Simulation summary

When an O atom (bonded to 1 In, 1 Ga and 2 Zn; 3.97 Å from the defect) at an O vacancy holding one H (charge -1; as H on metal; the missing O was bonded to 2 In, 1 Ga and 1 Zn; nearest metals Zn at 2.0 Å, Ga at 2.1 Å, In at 2.3 Å, In at 2.5 Å and In at 3.2 Å) in amorphous 3:1:1 indium-gallium-zinc oxide is calculated with HSE06 on r2SCAN geometries (remark: such values missed their lab check; a learned potential made the glass; it may ionize in a larger cell; metals trap two of the electrons, and in HSE06 such forms are almost never as stable as charge +1), the quadrupole coupling C_Q of ¹⁷O is 2.99 MHz.
We ran LAK on r2SCAN geometries on an O atom (bonded to 1 In, 1 Ga and 2 Zn; 2.84 Å from the defect) at an O vacancy (charge 0; the missing O was bonded to 1 In, 1 Ga and 2 Zn; nearest metals Zn at 1.6 Å, Zn at 1.7 Å, In at 2.2 Å, Ga at 2.4 Å and Zn at 2.8 Å) in amorphous 1:3:6 indium-gallium-zinc oxide (remark: such values missed their lab check; a learned potential made the glass; the sign means little, as η is near 1) and found that its quadrupole coupling C_Q of ¹⁷O is -4.68 MHz.
When an O atom (bonded to 2 In and 1 Ga; 3.05 Å from the defect) at an O vacancy (charge +2; the missing O was bonded to 2 In and 1 Ga; nearest metals Ga at 2.0 Å, In at 2.1 Å, In at 2.5 Å, In at 3.0 Å and In at 3.2 Å) in amorphous indium-gallium oxide (1:2 In:Ga) is calculated with HSE06 on r2SCAN geometries (remark: such values missed their lab check; a learned potential made the glass), the quadrupole coupling C_Q of ¹⁷O is 6.32 MHz.
When an O atom (bonded to 1 In and 2 Ga; 2.96 Å from the defect) at an O vacancy holding one H (charge -1; as H on metal; the missing O was bonded to 1 Ga and 2 Zn; nearest metals Zn at 1.4 Å, Ga at 1.8 Å, Zn at 2.0 Å, Zn at 3.4 Å and In at 3.6 Å) in amorphous 1:1:4 indium-gallium-zinc oxide is calculated with DFT-r2SCAN (remark: such values missed their lab check; a learned potential made the glass; it may ionize in a larger cell; metals trap two of the electrons, and in HSE06 such forms are almost never as stable as charge +1), the quadrupole coupling C_Q of ¹⁷O is 5.18 MHz and the field-gradient asymmetry η is 0.70.
When an O atom (bonded to 2 In and 2 Ga; 3.29 Å from the defect) at interstitial H (charge -1; as H on metal; nearest metals In at 1.8 Å, In at 2.2 Å, Ga at 3.0 Å, Zn at 3.6 Å and In at 3.7 Å) in amorphous 3:2:1 indium-gallium-zinc oxide is calculated with HSE06 on r2SCAN geometries (remark: such values missed their lab check; a learned potential made the glass; usually not the lowest form at this charge; includes a lasting rearrangement of the glass), the quadrupole coupling C_Q of ¹⁷O is 3.47 MHz.
When an O atom (of a hydroxyl; neighbours In at 2.15 Å (which has 5 O), In at 2.34 Å (6 O), In at 2.52 Å (5 O); H at 0.978 Å; 0.98 Å from the defect) at interstitial H (charge +1; as a hydroxyl; nearest metals In at 2.6 Å, In at 2.7 Å, In at 2.8 Å, In at 2.9 Å and Ga at 3.1 Å) in amorphous In-Ga-Zn oxide (In:Ga:Zn = 4:2:3) is calculated with DFT-r2SCAN (remark: such values missed their lab check; a learned potential made the glass; the sign means little, as η is near 1), the quadrupole coupling C_Q of ¹⁷O is -5.84 MHz and the field-gradient asymmetry η is 0.90.
When an O atom (bonded to 3 Ga and 1 Zn; 3.87 Å from the defect) at interstitial H (charge +1; as a hydroxyl; nearest metals Zn at 2.2 Å, Zn at 2.4 Å, In at 2.6 Å, Zn at 2.6 Å and Ga at 2.9 Å) in amorphous In-Ga-Zn oxide (In:Ga:Zn = 1:3:2) is calculated with DFT-r2SCAN (remark: such values missed their lab check; a learned potential made the glass), the quadrupole coupling C_Q of ¹⁷O is -2.24 MHz and the field-gradient asymmetry η is 0.41.
We ran DFT-r2SCAN on an O atom (bonded to 2 In and 2 Zn at 2.00 to 2.18 Å) in amorphous indium-zinc oxide (1:2 In:Zn) (defect-free, quenched sample 6) (remark: such values missed their lab check; a learned potential made the glass) and found that its quadrupole coupling C_Q of ¹⁷O is -3.27 MHz and its field-gradient asymmetry η is 0.67.
We ran DFT-r2SCAN on an O atom (bonded to 3 Ga; 2.39 Å from the defect) at an O vacancy holding one H (charge +1; as H on metal; the missing O was bonded to 4 Ga; nearest metals Ga at 1.9 Å, Ga at 2.1 Å, Ga at 2.5 Å, Ga at 2.7 Å and Ga at 3.0 Å) in amorphous In-Ga oxide (In:Ga = 1:5) (remark: such values missed their lab check; a learned potential made the glass; the structure isn't a minimum in HSE06; includes a lasting rearrangement of the glass) and found that its quadrupole coupling C_Q of ¹⁷O is 5.55 MHz and its field-gradient asymmetry η is 0.25.
We ran DFT-r2SCAN on an O atom (bonded to 2 In and 2 Ga; 3.98 Å from the defect) at interstitial H (charge -1; as a hydroxyl; nearest metals Ga at 2.3 Å, In at 2.6 Å, In at 2.7 Å, Ga at 2.7 Å and Ga at 2.7 Å) in amorphous indium-gallium oxide (1:1 In:Ga) (remark: such values missed their lab check; a learned potential made the glass; metals trap two of the electrons, and in HSE06 such forms are almost never as stable as charge +1; includes a lasting rearrangement of the glass) and found that its quadrupole coupling C_Q of ¹⁷O is -1.83 MHz and its field-gradient asymmetry η is 0.89.
We ran HSE06 on r2SCAN geometries on an O atom (bonded to 4 In; 3.18 Å from the defect) at interstitial H (charge -1; as a hydroxyl; nearest metals In at 2.4 Å, In at 2.6 Å, In at 2.8 Å, In at 2.8 Å and In at 3.5 Å) in amorphous indium-gallium oxide (3:1 In:Ga) (remark: such values missed their lab check; a learned potential made the glass; it may ionize in a larger cell; metals trap two of the electrons, and in HSE06 such forms are almost never as stable as charge +1; includes a lasting rearrangement of the glass; the sign means little, as η is near 1) and found that its quadrupole coupling C_Q of ¹⁷O is -1.50 MHz.
When an O atom (bonded to 1 In, 1 Ga and 1 Zn; 3.33 Å from the defect) at an O vacancy holding one H (charge +1; as H on metal; the missing O was bonded to 2 In and 2 Zn; nearest metals Zn at 2.0 Å, In at 2.1 Å, In at 2.4 Å, Zn at 2.5 Å and Zn at 3.5 Å) in amorphous 2:1:3 indium-gallium-zinc oxide is calculated with LAK on r2SCAN geometries (remark: such values missed their lab check; a learned potential made the glass), the quadrupole coupling C_Q of ¹⁷O is 2.88 MHz.
When an O atom (bonded to 3 In and 1 Ga at 1.97 to 2.27 Å) in amorphous indium-gallium oxide (2:1 In:Ga) (defect-free, quenched sample 4) is calculated with HSE06 on r2SCAN geometries (remark: such values missed their lab check; a learned potential made the glass), the quadrupole coupling C_Q of ¹⁷O is 2.84 MHz.
When an O atom (bonded to 1 In and 2 Ga; to 2 In and 2 Ga without the defect; 1.93 Å from the defect) at an O vacancy (charge +2; the missing O was bonded to 2 In and 1 Ga; nearest metals In at 2.0 Å, Ga at 2.1 Å, In at 2.7 Å, Zn at 3.1 Å and Ga at 3.1 Å) in amorphous In-Ga-Zn oxide (In:Ga:Zn = 4:1:1) is calculated with LAK on r2SCAN geometries (remark: such values missed their lab check; a learned potential made the glass; the sign means little, as η is near 1), the quadrupole coupling C_Q of ¹⁷O is -3.72 MHz.
When an O atom (bonded to 1 In and 2 Ga; 2.72 Å from the defect) at an O vacancy (charge +2; the missing O was bonded to 2 Ga and 1 Zn; nearest metals Ga at 1.7 Å, Ga at 2.3 Å, Zn at 2.5 Å, Ga at 3.4 Å and Zn at 3.7 Å) in amorphous In-Ga-Zn oxide (In:Ga:Zn = 2:3:1) is calculated with LAK on r2SCAN geometries (remark: such values missed their lab check; a learned potential made the glass; includes a lasting rearrangement of the glass), the quadrupole coupling C_Q of ¹⁷O is 3.74 MHz.
When an O atom (bonded to 1 In, 1 Ga and 1 Zn; to 1 In, 2 Ga and 1 Zn without the defect; 2.98 Å from the defect) at an O vacancy with one H 2.6 Å away (charge -1; as H on metal; the missing O was bonded to 1 In and 2 Ga; the metals nearest to the vacant site are Ga at 1.4 Å, In at 1.9 Å, Ga at 2.1 Å, Zn at 3.1 Å and Ga at 3.4 Å) in amorphous 1:4:1 indium-gallium-zinc oxide is calculated with HSE06 on r2SCAN geometries (remark: such values missed their lab check; a learned potential made the glass; metals trap two of the electrons, and in HSE06 such forms are almost never as stable as charge +1; the sign means little, as η is near 1), the quadrupole coupling C_Q of ¹⁷O is -4.94 MHz.
When an O atom (bonded to 1 In and 3 Zn; 2.54 Å from the defect) at an O vacancy holding two H (charge 0; as two H on metals; the missing O was bonded to 2 In and 2 Zn; nearest metals In at 2.0 Å, Zn at 2.0 Å, Zn at 2.2 Å, In at 2.7 Å and Ga at 3.3 Å) in amorphous phase of InGaZnO4 (3 K/ps quench) is calculated with HSE06 on r2SCAN geometries (remark: such values missed their lab check; a learned potential made the glass), the quadrupole coupling C_Q of ¹⁷O is -3.44 MHz.
When an O atom (bonded to 2 In and 2 Zn; 3.37 Å from the defect) at an O vacancy holding one H (charge -1; as H on metal; the missing O was bonded to 3 In and 1 Zn; nearest metals In at 1.8 Å, In at 2.2 Å, Zn at 2.2 Å, In at 2.3 Å and Zn at 3.7 Å) in amorphous 2:1:2 indium-gallium-zinc oxide is calculated with DFT-r2SCAN (remark: such values missed their lab check; a learned potential made the glass; it may ionize in a larger cell; metals trap two of the electrons, and in HSE06 such forms are almost never as stable as charge +1), the quadrupole coupling C_Q of ¹⁷O is -1.98 MHz and the field-gradient asymmetry η is 0.86.
When an O atom (bonded to 2 Ga and 1 Zn; 2.64 Å from the defect) at interstitial H (charge -1; as H on metal; nearest metals Ga at 1.7 Å, Zn at 1.8 Å, Ga at 2.2 Å, Zn at 3.0 Å and Ga at 3.1 Å) in amorphous gallium-zinc oxide (2:1 Ga:Zn) is calculated with HSE06 on r2SCAN geometries (remark: such values missed their lab check; a learned potential made the glass; usually not the lowest form at this charge), the quadrupole coupling C_Q of ¹⁷O is 5.35 MHz.
We ran DFT-r2SCAN on an O atom (bonded to 3 Ga; 2.99 Å from the defect) at an O vacancy holding one H (charge -1; as H on metal; the missing O was bonded to 3 Ga; nearest metals Ga at 1.5 Å, Ga at 1.5 Å, Ga at 1.8 Å, Ga at 3.3 Å and Ga at 3.5 Å) in amorphous gallium-zinc oxide (5:1 Ga:Zn) (remark: such values missed their lab check; a learned potential made the glass; metals trap two of the electrons) and found that its quadrupole coupling C_Q of ¹⁷O is 3.48 MHz and its field-gradient asymmetry η is 0.38.
We ran LAK on r2SCAN geometries on an O atom (bonded to 4 Zn; 3.35 Å from the defect) at an O vacancy with one H 2.3 Å away (charge -1; as H on metal; the missing O was bonded to 1 In and 4 Zn; the metals nearest to the vacant site are Zn at 1.5 Å, Zn at 1.7 Å, Zn at 2.0 Å, Zn at 2.4 Å and In at 2.4 Å) in amorphous In-Zn oxide (In:Zn = 1:5) (remark: such values missed their lab check; a learned potential made the glass; it may ionize in a larger cell; metals trap two of the electrons, and in HSE06 such forms are almost never as stable as charge +1) and found that its quadrupole coupling C_Q of ¹⁷O is -2.87 MHz.
We ran HSE06 on r2SCAN geometries on an O atom (bonded to 3 Ga; 3.81 Å from the defect) at interstitial H (charge -1; as a hydroxyl; nearest metals Ga at 2.4 Å, Ga at 2.5 Å, Ga at 2.7 Å, Ga at 2.7 Å and Ga at 2.8 Å) in a-Ga2O3 (remark: such values missed their lab check; a learned potential made the glass; metals trap two of the electrons) and found that its quadrupole coupling C_Q of ¹⁷O is 5.09 MHz.
We ran LAK on r2SCAN geometries on an O atom (bonded to 3 In; 3.31 Å from the defect) (the higher in coupling of 2 such) at interstitial H (charge +1; as a hydroxyl; nearest metals In at 2.7 Å, In at 2.7 Å, In at 2.7 Å, In at 3.2 Å and In at 3.8 Å) in a-In2O3 (remark: such values missed their lab check; a learned potential made the glass; the structure isn't a minimum in HSE06) and found that its quadrupole coupling C_Q of ¹⁷O is 4.59 MHz.
When an O atom (bonded to 3 Ga at 1.82 to 2.04 Å) in amorphous 1:2:1 indium-gallium-zinc oxide (defect-free, quenched sample 7) is calculated with HSE06 on r2SCAN geometries (remark: such values missed their lab check; a learned potential made the glass), the quadrupole coupling C_Q of ¹⁷O is 6.35 MHz.
When an O atom (bonded to 3 In and 1 Zn; 2.76 Å from the defect) at interstitial H (charge +1; as a hydroxyl; nearest metals Zn at 2.4 Å, In at 2.6 Å, In at 2.7 Å, In at 2.8 Å and Zn at 2.8 Å) in amorphous In-Zn oxide (In:Zn = 5:1) is calculated with HSE06 on r2SCAN geometries (remark: such values missed their lab check; a learned potential made the glass), the quadrupole coupling C_Q of ¹⁷O is 3.24 MHz.
When an O atom (bonded to 1 Ga and 3 Zn; 3.13 Å from the defect) at an O vacancy (charge +2; the missing O was bonded to 4 Zn; nearest metals Zn at 1.9 Å, Zn at 2.0 Å, Zn at 2.3 Å, Zn at 2.4 Å and Ga at 2.9 Å) in amorphous gallium-zinc oxide (1:5 Ga:Zn) is calculated with HSE06 on r2SCAN geometries (remark: such values missed their lab check; a learned potential made the glass), the quadrupole coupling C_Q of ¹⁷O is -2.28 MHz.
When an O atom (bonded to 2 Ga and 2 Zn; 3.32 Å from the defect) at interstitial H (charge -1; as a hydroxyl; nearest metals Ga at 2.3 Å, Zn at 2.4 Å, Ga at 2.6 Å, Ga at 2.7 Å and Zn at 2.8 Å) in amorphous gallium-zinc oxide (1:2 Ga:Zn) is calculated with LAK on r2SCAN geometries (remark: such values missed their lab check; a learned potential made the glass; it may ionize in a larger cell; metals trap two of the electrons, and in HSE06 such forms are almost never as stable as charge +1), the quadrupole coupling C_Q of ¹⁷O is -2.14 MHz.
We ran DFT-r2SCAN on an O atom (bonded to 2 In and 2 Zn; 3.96 Å from the defect) at an O vacancy (charge +2; the missing O was bonded to 3 In and 1 Zn; nearest metals In at 2.3 Å, Zn at 2.4 Å, In at 2.7 Å, In at 2.8 Å and In at 3.0 Å) in amorphous indium-zinc oxide (2:1 In:Zn) (remark: such values missed their lab check; a learned potential made the glass; includes a lasting rearrangement of the glass) and found that its quadrupole coupling C_Q of ¹⁷O is -3.97 MHz and its field-gradient asymmetry η is 0.25.
When an O atom (bonded to 1 In, 1 Ga and 1 Zn; 2.85 Å from the defect) at an O vacancy holding two H (charge 0; as two H on metals; the missing O was bonded to 1 Ga and 2 Zn; nearest metals Ga at 1.9 Å, Zn at 1.9 Å, Zn at 2.1 Å, Zn at 3.1 Å and Ga at 3.3 Å) in amorphous 1:1:2 indium-gallium-zinc oxide is calculated with HSE06 on r2SCAN geometries (remark: such values missed their lab check; a learned potential made the glass), the quadrupole coupling C_Q of ¹⁷O is 5.96 MHz.
When an O atom (bonded to 1 In and 3 Zn at 1.93 to 2.11 Å) (the higher in coupling of 2 such) in amorphous indium-zinc oxide (1:1 In:Zn) (defect-free, quenched sample 5) is calculated with DFT-r2SCAN (remark: such values missed their lab check; a learned potential made the glass), the quadrupole coupling C_Q of ¹⁷O is -1.49 MHz and the field-gradient asymmetry η is 0.58.
We ran DFT-r2SCAN on an O atom (bonded to 2 In and 2 Zn; 3.30 Å from the defect) at interstitial H (charge -1; as a hydroxyl; nearest metals Zn at 2.3 Å, In at 2.6 Å, Ga at 2.8 Å, In at 2.9 Å and Zn at 3.0 Å) in amorphous 5:1:3 indium-gallium-zinc oxide (remark: such values missed their lab check; a learned potential made the glass; it may ionize in a larger cell; metals trap two of the electrons, and in HSE06 such forms are almost never as stable as charge +1) and found that its quadrupole coupling C_Q of ¹⁷O is -2.22 MHz and its field-gradient asymmetry η is 0.44.